Computed values

- bare amorphous HfO2 surface, (1-ethyl-1,4-cyclohexadiene)(ethylbenzene)ruthenium adsorbed, 1.19 nm² surface unit cell: ωB97M-V//r2SCAN+rVV10 (remark: not checked against measurements; one patch of a glass that a learned potential made) molecular ΔE_ads (negative for binding) -1.85 eV
- clean Cu(111), tetrakis(dimethylamido)hafnium adsorbed on a full inhibitor layer of 1,3-diisopropylimidazol-2-ylidene (bound by IiPr → IiPr*; 1.3 per nm²), 1.48 nm² surface unit cell: r2SCAN+rVV10 (remark: not checked against measurements) molecular ΔE_ads (negative for binding) -0.92 eV
- a-Si3N4 with 4.3 NH2/nm² and 4.3 NH/nm², tris(acetylacetonato)rhodium adsorbed, 2.33 nm² surface unit cell: HSE06-D3(BJ)//r2SCAN+rVV10 (remark: not checked against measurements; one patch of a glass that a learned potential made; the slab has a lower form) molecular ΔE_ads (negative for binding) -1.22 eV
- Si(110):H with one Si–H bond per top-layer atom, GeCl4 adsorbed, 1.25 nm² surface unit cell: rev-vdW-DF2//r2SCAN+rVV10 (remark: not checked against measurements) molecular ΔE_ads (negative for binding) -0.31 eV
- tungsten (110) surface with an ordered (2×1) oxygen adlayer in three-fold hollows at half-monolayer coverage, MoO2Cl2 adsorbed, 1.13 nm² surface unit cell: rev-vdW-DF2//r2SCAN+rVV10 (remark: not checked against measurements; a bond of the adsorbed molecule is much longer than in the gas) molecular ΔE_ads (negative for binding) -2.07 eV
- bare TiN(100) slab, tricarbonyl(trimethylenemethane)ruthenium adsorbed on a full inhibitor layer of 1,3-diisopropylimidazol-2-ylidene (bound by IiPr → C9H15N2* + ½ H2; 1.7 per nm²), 1.78 nm² surface unit cell: rev-vdW-DF2//r2SCAN+rVV10 (remark: not checked against measurements; its electronic state is in doubt) molecular ΔE_ads (negative for binding) -0.67 eV
- bare TiSi2 (C54) (001), H2O adsorbed on a full inhibitor layer of pyridine (bound by pyridine → C5H4N* + H*; 3.8 per nm²), 1.57 nm² surface unit cell: RPBE//r2SCAN+rVV10 (remark: r2SCAN+rVV10 missed its lab check on layers' densities and losses; the slab has a lower form) molecular ΔE_ads (negative for binding) 0.17 eV
- OH-covered wurtzite CoO(0001) (5.7 bridging OH/nm²) as a model for the native oxide on Co, tetrakis(dimethylamido)hafnium adsorbed on a full inhibitor layer of ethanol (bound by EtOH + OH* → C2H5O* + H2O; 5.7 per nm²), less one molecule per cell,, 1.40 nm² surface unit cell: HSE06-D3(BJ)//r2SCAN+rVV10 (remark: not checked against measurements) molecular ΔE_ads (negative for binding) -0.72 eV
- OH-terminated a-MoO3 (4.1 OH/nm²) as a model for molybdenum native oxide, MoO2Cl2 adsorbed on a full inhibitor layer of bis(dimethylamino)dimethylsilane (bound by SiMe2(NMe2)2 + H* → SiC4H12N* + C2H7N; 2.0 per nm²), 1.46 nm² surface unit cell: rev-vdW-DF2//r2SCAN+rVV10 (remark: not checked against measurements; one patch of a glass that a learned potential made) molecular ΔE_ads (negative for binding) -0.61 eV
- clean Ru(0001), HfCl4 adsorbed on a full inhibitor layer of (dimethylamino)dimethyl(octyl)silane (bound by SiMe2(nOct)(NMe2) → SiC12H28N* + ½ H2; 1.9 per nm²), less one molecule per cell,, 1.57 nm² surface unit cell: r2SCAN+rVV10 (remark: not checked against measurements; it binds more strongly between the inhibitors; the reference layer relaxed to a lower form) molecular ΔE_ads (negative for binding) -0.50 eV
- Si0.5Ge0.5(100) with OH on each dimer's Si and H on its Ge, on alternate sides of the row, MoCl5 adsorbed on a full inhibitor layer of (dimethylamino)trimethylsilane (bound by SiMe3(NMe2) + H* → SiC3H9* + C2H7N; 3.3 per nm²), 1.22 nm² surface unit cell: r2SCAN+rVV10 (remark: not checked against measurements; one random arrangement of the alloy) molecular ΔE_ads (negative for binding) -0.75 eV
- clean Co(0001), H2 adsorbed on a full inhibitor layer of 3-hexyne (bound by hexyne → C6H9* + ½ H2; 3.4 per nm²), 1.47 nm² surface unit cell: r2SCAN+rVV10 (remark: this method missed its lab check on layers' densities and losses) molecular ΔE_ads (negative for binding) -0.05 eV
- clean Rh(111), tricarbonyl(trimethylenemethane)ruthenium adsorbed on a full inhibitor layer of (dimethylamino)trimethylsilane (bound by SiMe3(NMe2) → SiC5H14N* + ½ H2; 2.0 per nm²), 0.99 nm² surface unit cell: r2SCAN+rVV10 (remark: not checked against measurements; r2SCAN+rVV10's magnetism here may be an artefact) molecular ΔE_ads (negative for binding) -0.80 eV
- methylated amorphous SiO2 (a model of SiOCH), with 2.8 Si-CH3 and 1.4 OH per nm², H2 adsorbed on a full inhibitor layer of (dimethylamino)dimethyl(octyl)silane (bound by SiMe2(nOct)(NMe2) + H* → SiC10H23* + C2H7N; 0.7 per nm²), 1.45 nm² cell: ωB97M-V//r2SCAN+rVV10 (remark: r2SCAN+rVV10 missed its lab check on layers' densities and losses; one patch of a glass that a learned potential made; the slab may have a lower form) molecular ΔE_ads (negative for binding) -0.10 eV
- clean Mo(110), MoO2Cl2 adsorbed on a full inhibitor layer of benzoic acid (bound by PhCOOH → C7H5O2* + ½ H2; 2.0 per nm²), 1.54 nm² surface unit cell: optB88-vdW//r2SCAN+rVV10 (remark: not checked against measurements) molecular ΔE_ads (negative for binding) -1.91 eV
- non-crystalline RuO2 skin on Ru(0001) carrying 3.8 OH groups per nm² (native oxide of ruthenium, modelled), tricarbonyl(trimethylenemethane)ruthenium adsorbed on a full inhibitor layer of pyridine (bound by pyridine → pyridine*; 1.9 per nm²), 1.57 nm² surface unit cell: rev-vdW-DF2//r2SCAN+rVV10 (remark: not checked against measurements; its electronic state is in doubt; one patch of a glass that a learned potential made; the reference layer relaxed to a lower form) molecular ΔE_ads (negative for binding) -0.91 eV
- OH-terminated wurtzite ZnO(0001) with a bridging hydroxyl density of 5.6 nm⁻², MoOCl4 adsorbed, 1.08 nm² surface unit cell: optB88-vdW//r2SCAN+rVV10 (remark: not checked against measurements; a lower, reacted state exists; includes a rearrangement of the surface; the polar slab has an unscreened field) molecular ΔE_ads (negative for binding) -3.34 eV
- product state of O-H* + CoCp(CO)2 → O-Co(CO)2* + CpH on a-Al2O3 at 7.2 OH nm⁻², H2 adsorbed, 1.11 nm² surface unit cell: HSE06-D3(BJ)//r2SCAN+rVV10 (remark: not checked against measurements; one patch of a glass that a learned potential made; the slab has a lower form) molecular ΔE_ads (negative for binding) -0.12 eV
- clean Pt(111), MoO2Cl2 adsorbed on a full inhibitor layer of butanal (bound by butanal → C4H7O* + ½ H2; 5.4 per nm²), less one molecule per cell,, 1.67 nm² surface unit cell: rev-vdW-DF2//r2SCAN+rVV10 (remark: not checked against measurements; it binds more strongly between the inhibitors; the reference layer relaxed to a lower form) molecular ΔE_ads (negative for binding) -0.31 eV